Simulation summary

hexagonal MoReP$_{2}$ [P6$_{3}$/mmc, hexagonal] by PET-OMat-S (machine-learned potential) -> volume 14.4 Å³/atom